Computed values

We ran RPBE//r²SCAN+rVV10 on the etch step (*CH2)(*O)2SiF + H(g) → (*O)2SiF• + *CH3 (H• breaking the Si-C back bond, from the C side; CH2 in place of one of the site's O neighbours) on α-cristobalite SiO2(101) with 4.9 single silanols per nm² (1.63 nm² cell) (remark: not checked against measurements; the product probably lies well above its usual form) and found that its reaction energy from the separated reactants to the product is 0.31 eV.
We ran rev-vdW-DF2 on TiHNCl(ads) → TiHN(ads) + Cl(ads) on TiN(100) with mixed N/Ti termination (remark: this method puts whole depositions too far uphill) and found that its reaction energy for separately adsorbed reactants and products is 1.27 eV.
We ran optB88-vdW//rev-vdW-DF2 on Si3H8* + I* → SiH3SiH2SiH2* + HI* on Si-terminated Mo3Si(110) (remark: not checked against measurements; an adsorbate has partly split) and found that its reaction energy for separately adsorbed reactants and products is 0.99 eV.
We ran r²SCAN+rVV10//rev-vdW-DF2 on the reaction CHCHO* → HCO* + CH* on Ir(111) (remark: not checked against measurements) and found that its reaction energy for separately adsorbed reactants and products is -0.50 eV.
When the reaction Si-C + CH3OH → Si-OCH3 + H-C of one molecule with one Si-C bond in amorphous SiCN:H with a hydrogen content of 39 at.% (simulation cell Si36N22C28H54) (at one 1.89 Å bond picked as typical, with the attacked Si bonded to 3 N and 1 C, and the leaving C to 2 H and 2 Si at angles of 107°, 110° and 115° to the bond) is calculated with rev-vdW-DF2 on r²SCAN+rVV10 geometries (remark: the same calculation in r2SCAN+rVV10 missed its lab check on reaction energies; the glass is a bond-switching model), the ΔE_rxn (vs. free molecule + empty glass, negative = favourable) is 0.40 eV.
When the reaction Si(OH)(OtBu)3 → Si(OH)(OtBu)2* + OtBu* (Si(OH)(OtBu)3 = tris(tert-butoxy)(hydroxy)silane) on bare Ru(0001) (1.01 nm² cell) is calculated with rev-vdW-DF2//r²SCAN+rVV10 (remark: not checked against measurements), the energy of the adsorbed products relative to the separated reactants, with surface annealing is -2.08 eV.
When decomposition of surface-bound SiBr to Br* and Si* on Si-terminated TaSi2 (10-12) is calculated with optB88-vdW//rev-vdW-DF2 (remark: not checked against measurements), the reaction energy for separately adsorbed reactants and products is -0.22 eV.
We ran r²SCAN on r²SCAN+rVV10 geometries on the reaction La-O + NH3 → La-NH2 + H-O of one molecule with one La-O bond in LaAlO3 in the amorphous state (for one 2.79 Å bond chosen for a low-energy transition state, attacked La bonded to 6 O, leaving O bonded to 4 La at 87°, 127° and 130° to that bond) (remark: the same calculation in r2SCAN+rVV10 missed its lab check on reaction energies; a learned potential made the glass; other bonds change too; the search is unsure in glasses with a metal; the attacked bond doesn't fully break) and found that its ΔE_rxn (vs. free molecule + empty glass, negative = favourable) is -0.20 eV.
We ran rev-vdW-DF2 on splitting of chemisorbed SiF4 into adsorbed SiF3 and a fluorine adatom on Si-terminated C54-type TiSi2(111) (remark: not checked against measurements) and found that its reaction energy for separately adsorbed reactants and products is -0.14 eV.
When the formation of C* and O* from CO* on Mo(110) already covered by 7.1 CO per nm² (lateral cell area: 1.12 nm²) is calculated with r²SCAN+rVV10//rev-vdW-DF2 (remark: not checked against measurements; the layer rearranges into a higher form than its reference, and a lower one may exist), the reaction energy for separately adsorbed reactants and products is -1.98 eV.
We ran rev-vdW-DF2 on RhCl(CO)2* + B* → Rh(CO)2* + BCl* on Rh(211) (remark: this method puts whole depositions too far uphill) and found that its reaction energy for separately adsorbed reactants and products is 0.04 eV.
We ran RPBE//rev-vdW-DF2 on the reaction COOH* → CO2* + H* on Si-terminated hexagonal MoSi2(10-11) (remark: not checked against measurements; the surface itself rearranges) and found that its reaction energy for separately adsorbed reactants and products is -0.13 eV.
We ran RPBE//rev-vdW-DF2 on the reaction SiH3SiH2* → SiH3* + SiH2* on Si-terminated Mo5Si3(110) (remark: not checked against measurements) and found that its reaction energy for separately adsorbed reactants and products is -0.50 eV.
We ran r²SCAN+rVV10 on the reaction C=C + HF → C(F)-CH of one molecule with one C=C bond in amorphous hydrogenated carbon (a-C:H) containing 36 at.% hydrogen (C96H54 model) (at one 1.37 Å bond picked for a low product, with the attacked C bonded to 1 H and 2 C, and the double bond's other C to 3 C at angles of 108° and 127° to the bond) (remark: this method missed its lab check on reaction energies; the glass is a bond-switching model) and found that its ΔE_rxn (vs. free molecule + empty glass, negative = favourable) is -1.34 eV.
When the reaction Rh(Me-amd)(CO)2* + H* → Rh(CO)2* + HMe-amd* on Al/Rh-terminated RhAl(110) (HMe-amd: N,N'-dimethylacetamidine, Me-amd: N,N'-dimethylacetamidinate) is calculated with rev-vdW-DF2 (remark: this method puts whole depositions too far uphill), the reaction energy for separately adsorbed reactants and products is -0.24 eV.
We ran optB88-vdW//rev-vdW-DF2 on the surface reaction CHNH(a) → CH(a) + NH(a) on Si-terminated MnP-structured RhSi(011) (axes b < a < c) (remark: not checked against measurements) and found that its reaction energy for separately adsorbed reactants and products is 1.36 eV.